Computed values

Ge3STe5 [P3m1] by SCAN+rVV10 (remark: doubtful) => D(E) averaged from about 0.2 eV below to about 0.2 eV above E_F 0.411 states/eV per atom
MgZn3TeS2Se [Amm2] by LDA => m_h* (harmonic average over directions) 0.335 m₀
Ga3BP4 [Amm2] by r2SCAN => volume 18.0 Å3/atom
Al6N5P [P31m] by PBEsol => elastic stiffness c33 318.4 GPa, elastic stiffness c44 87.34 GPa, Voigt-Reuss-Hill Poisson ratio ν_VRH 0.264, polycrystalline P-wave velocity 9.841 km s⁻¹, speed of sound (shear waves, polycrystal) 5.570 km s⁻¹, elastic Debye temperature θ_D 811.8 K